Calculated properties

When the complex formed by a substitutional boron dopant and a substitutional zinc dopant in diamond cubic silicon (Fd-3m, No. 227) (charge 0, spin 1/2, about Cs symmetry, nucleus: Si with 4 Si at 2.35 to 2.37 Å, 2.35 Å from the atom with the most spin, mean of 2 alike) is calculated with DD-PBE0 on HSE06 geometries (remark: the ground state is unsure; probably depends on the cell's size; the isotropic part lacks core polarization), the Si-29 contact hyperfine constant is -4.35 MHz and the anisotropic HF interaction constant b for ²⁹Si (defined by A∥ = a + 2b) is -4.49 MHz.